According to HSE06, a neutral Cu vacancy defect (v(Cu)) (site 3 of 3) in Cu4Sr2AsSb3 in P-4m2, No. 115 (30-atom cell, from the pure elements) (remark: doubtful: it includes the strain energy of another functional's geometry) has an E_f of 0.57 eV.
At the r2SCAN level, the neutral N self-interstitial (N(i)) in Ti2HfMg3N6 in C2/m, No. 12 (48-atom cell) shows a net spin magnetic moment per cell of 1 Bohr magnetons and a highest spin moment of any atom of 0.250 Bohr magnetons.
According to r2SCAN+rVV10, W on the Sb site (W(Sb)) (site 2 of 2) in trigonal GST-147 (1 in 16) has a lattice constant a of 4.258 angstrom, a lattice parameter c of 24.04 angstrom, an average distance from the dopant site to its 6 nearest neighbors of 2.818 angstrom and a relative change in volume per atom of -0.769 %.
At the r2SCAN+SOC level, Mg on the Bi site (Mg(Bi)) in Bi2AgPt in P-3m1, No. 164 (1 in 18) shows an electronic DOS in a window of about ±0.4 eV centered on the Fermi energy of 0.365 states/eV per atom.
At the HSE06 level, Mg5CaAs4 in P-3m1, No. 164 shows a calculated direct gap Eg,dir of 1.957 eV.
According to LDA, the PtHf2Si2(100) surface in P4/mbm, No. 127 (12.6 Å film) (remark: doubtful: it includes the strain energy of another functional's geometry) has a surface formation energy of 2.44 J m⁻².
According to rev-vdW-DF2, the GaCu4Pd7(10-10) surface in P-3m1, No. 164 (11.0 Å film) (remark: doubtful: it includes the strain energy of another functional's geometry) has a surface formation energy of 1.75 J m⁻².
At the HSE06 level, a neutral W vacancy defect (v(W)) in MoW4O12 in I4/mmm, No. 139 (34-atom cell) (remark: doubtful) shows a net spin magnetic moment per cell of 4.949 Bohr magnetons.
At the r2SCAN level, the (001) surface of YbNi4As2 in P42/mnm (5.5 Å film) (remark: doubtful) shows an electronic DOS in a window of about ±0.2 eV centered on the Fermi energy of 1.260 states/eV per atom.
According to r2SCAN, a neutral Ca vacancy defect (v(Ca)) (next to 10 Ag and 8 Zn) in Zn5Ag5Ca2 in Pmmm, No. 47 (24-atom cell) has an electronic DOS in a window of about ±0.4 eV centered on the Fermi energy of 0.393 states/eV per atom.
At the HSE06 level, the Cu2Ni3Ru(11-20) surface in P3m1, No. 156 (7.6 Å film) (remark: doubtful: it includes the strain energy of another functional's geometry) shows a surface formation energy of 1.73 J m⁻².
According to PBEsol, BiCu3Se4 in Pmm2, No. 25 has an electronic DOS in a window of about ±0.4 eV centered on the Fermi energy of 0.584 states/eV per atom.